Crystal	Case	Functional	Remark	Result
amorphous SiO2 with 4.1 OH per nm²	etch step (*O)Si(OH)3 + HF(g) → *OH + SiF(OH)3(g) (HF breaking the last Si-O back bond; once the site has reacted with 2 H2O), at the Si that starts bonded to O at 1.61, O at 1.61, O at 1.63 and O at 1.65 Å, whose 1.63 Å bond breaks, 1.45 nm² cell	r2SCAN+rVV10	one patch of a glass that a learned potential made; one site of one small amorphous model; the surface is metastable, as it has a lower form	ZPE correction to the activation energy from the adsorbed state -0.04 eV; zero-point vibrational energy (ZPVE) contribution to the transition state energy relative to isolated reactants 0.04 eV; ZPE correction to the reactant adsorption energy 0.08 eV; ZPE contribution to the overall reaction energy (reactants and products both separated) 0.01 eV
F/H-terminated AlN(101̄0) (one F per surface Al, one H per surface N)	etch step *AlF + *NH + HF(g) + HF(g) → *AlF-F + *NH-H + HF(g) (HF splitting its H-F bond over AlF and NH, with a second HF as the proton's relay), 0.93 nm² cell	r2SCAN+rVV10	-	ZPE correction to the activation energy from the adsorbed state -0.12 eV; zero-point vibrational energy (ZPVE) contribution to the transition state energy relative to isolated reactants 0.03 eV; ΔZPE for co-adsorption of both molecules prior to reaction 0.15 eV; ZPE contribution to the overall reaction energy (reactants and products both separated) 0.04 eV
Si₀.₂₅Ge₀.₇₅ (001) surface, 2×1 reconstruction, no adsorbates	reaction PH3(g) → PH2* + H* (dissociative adsorption) at the two atoms of one dimer (bare Si and bare Si), 2.51 nm² cell	r2SCAN+rVV10	one random arrangement of the alloy	zero-point energy correction to the activation energy from the adsorbed state -0.09 eV; zero-point vibrational energy (ZPVE) correction to the TS energy, relative to the separated reactants 0.00 eV; zero-point energy correction to the adsorption energy before reaction 0.09 eV; zero-point energy correction to the reaction energy from the separated reactants to the product 0.06 eV
H-terminated Si(110) except at the reaction site	reaction SiH3Cl(g) → SiH2Cl* + H* (dissociative adsorption) at two top atoms that surface each other across a trough (bare Si and bare Si), 1.25 nm² cell	r2SCAN+rVV10	-	zero-point energy correction to the activation energy from the adsorbed state -0.06 eV; zero-point vibrational energy (ZPVE) correction to the TS energy, relative to the separated reactants -0.05 eV; zero-point energy correction to the adsorption energy before reaction 0.01 eV; zero-point energy correction to the reaction energy from the separated reactants to the product 0.05 eV
otherwise Cl-terminated Si(001)-(2×1) with rebonded SB steps	reaction Cl* + H* → HCl(g) (recombinative desorption) at two neighbouring rebonded atoms at a step's foot (Si-Cl and Ge-H), 4.73 nm² cell	r2SCAN+rVV10	the saddle may be that of another motion	zero-point energy difference between transition state and initial state -0.04 eV
hydrogen-covered germanium (110) surface	reaction BCl3(g) + H* → BCl2* + HCl(g) (exchange with a surface group; the two bonds swap partners) at a surface Ge atom, 1.36 nm² cell	r2SCAN+rVV10	-	zero-point energy correction to the activation energy from the adsorbed state -0.07 eV; zero-point vibrational energy (ZPVE) correction to the TS energy, relative to the separated reactants -0.06 eV; zero-point energy correction to the adsorption energy before reaction 0.01 eV; ΔE_ZPE of the overall reaction, from separated reactants to separated products -0.04 eV
adsorbate-free InP(110)	reaction Si (adatom) + In (top layer) → Si (top layer) + In (adatom) (an adatom's exchange into the top layer), 1.47 nm² cell	r2SCAN+rVV10	-	zero-point energy difference between transition state and initial state -0.01 eV; ΔE_ZPE of the reaction 0.01 eV
Ru(0001) with 6.0 Cl per nm² on its terrace	etch step *RuOCl + *Cl → RuOCl2(g) (the Ru is an adatom, and takes Cl from the terrace), 1.01 nm² cell	r2SCAN+rVV10	the saddle may be that of another motion	ΔZPE‡ 0.00 eV
amorphous Si₃N₄ slab bearing 4.3 NH₂ and 4.3 NH per square nanometer of surface	etch step (*N)3Si(NH2) + HF(g) + H2O(g) → (*N)3SiF + H2O(g) + NH3(g) (HF replacing NH2, with H2O as the proton's relay), at the Si that starts bonded to N at 1.73, N at 1.73, N at 1.79 and N at 1.79 Å, whose 1.73 Å bond breaks, 1.16 nm² cell	r2SCAN+rVV10	one patch of a glass that a learned potential made; one site of one small amorphous model; the saddle covers only a later part of the step; the surface is metastable, as it has a lower form	ZPE correction to the activation energy from the adsorbed state 0.05 eV; zero-point vibrational energy (ZPVE) contribution to the transition state energy relative to isolated reactants 0.24 eV
hydroxylated rutile SnO₂(110) (4.7 terminal OH nm⁻², 4.7 bridging OH nm⁻²)	reaction OH* + MeSO3H → O3SMe* + H2O (surface group's replacement), 1.29 nm² cell	r2SCAN+rVV10	sensitive to the slab's thickness	zero-point correction to the activation barrier (from an intermediate) 0.02 eV; zero-point vibrational energy (ZPVE) correction to the TS energy, relative to the separated reactants 0.06 eV; zero-point energy correction to the adsorption energy before reaction 0.02 eV; ΔE_ZPE of the overall reaction, from separated reactants to separated products -0.05 eV
clean α-Al₂O₃(0001) surface	etch step CH3F(g) → CH3 (on 1 O) + F (on 1 Al) (CH3F breaking its C-F bond), 1.37 nm² cell	r2SCAN+rVV10	-	zero-point correction to the activation barrier from the adsorbed state -0.09 eV; ZPE correction to E_TS (referenced to separated reactants) -0.02 eV; zero-point correction to the adsorption energy before reaction 0.07 eV; zero-point energy correction to the reaction energy, from separated reactants to product 0.08 eV
hydroxylated monoclinic HfO₂(1̄11) surface with terminal and bridging OH densities of 2.3 and 2.3 nm⁻², respectively	reaction O-Hf(C5H5)(NMe2)2* + O3 → O-Hf(NMe2)2(C5H5O3)* (oxidant's insertion; following O-H* + HfCp(NMe2)3 → O-Hf(C5H5)(NMe2)2* + HNMe2; the grafted Hf is bonded to two O of the surface), 1.31 nm² cell	r2SCAN+rVV10	-	zero-point energy correction to the activation energy from the adsorbed state 0.01 eV; zero-point vibrational energy (ZPVE) correction to the TS energy, relative to the separated reactants 0.04 eV; zero-point energy correction to the adsorption energy before reaction 0.03 eV; zero-point energy correction to the reaction energy from the separated reactants to the product 0.11 eV